3C-SiC [F-43m], B on C's site next to interstitial H, 3C polytype, charge +1, spin 1/2, about C2v symmetry, nucleus: Si with 3 C at 1.87 to 1.88 Å and 1 B at 2.01 Å, 2.01 Å from the atom with the most spin, mean of 2 alike by r2SCAN on HSE06 geometries (remark: probably depends on the cell's size; the isotropic part lacks core polarization) -> isotropic part of the ²⁹Si hyperfine tensor 5.35 MHz, anisotropic part b of the silicon-29 hyperfine interaction (where A∥ = a + 2b) -8.02 MHz